- tetragonal (P42/nmc) HfO2 with Sc on 6.25% of the cation sites and compensating vacancies on 1.56% of the O sites, clamped to the polar phase's (001) plane at -2% biaxial strain, in its own lowest orientation, one quasi-random Hf30Sc2O63 cell: r2SCAN+rVV10 effective CN of Sc 6.6, mean bond length around Sc 2.156 angstrom, effective CN of Hf 6.9, mean bond length around Hf 2.133 angstrom, effective CN of O 3.5, mean bond length around O 2.134 angstrom